DFT results

Compound	Case	Functional	Remark	Infrared band strength per cell for out-of-plane polarisation [km/mol]
α-cristobalite SiO2(101) with 4.9 single silanols per nm²	band of the bend of CH bonded to two C and Ru (the 2nd highest in wavenumber of 6 such; one mode per cell) at the reacting site after the step O-H* + RuCpEt(CO)2 → O-Ru(C5H5)(CO)2* + C2H6, 1.6 nm² cell	rev-vdW-DF2	not checked against measurements; the product may have lower forms	0.0